First-principles data

r2SCAN predicts that SrCaZn₂As₃ in C2/m has a ΔH_f of -0.95 eV/atom.
HSEsol gives NaCa7Sn4Se16 in C2/m a ΔH_f of -1.29 eV/atom.